First-principles data

At the PET-MAD-S 1.6 (machine-learned potential) level, cubic Nb6MoSn (space group #200) shows a VRH shear modulus G of 46.71 GPa, an E_Hill of 126.2 GPa, an elastic modulus C11 of 207.1 GPa, an elastic modulus C12 of 107.7 GPa, an elastic modulus C44 of 44.82 GPa and a VRH Poisson's ratio of 0.351.
At the SevenNet-l3i5 (machine-learned potential) level, CaSnSe2 (space group P4/mmm) shows a VRH shear modulus G of 22.48 GPa, an E_Hill of 57.64 GPa, an elastic modulus C11 of 73.98 GPa, an elastic modulus C12 of 39.79 GPa, an elastic modulus C13 of 19.24 GPa and an elastic modulus C33 of 92.83 GPa.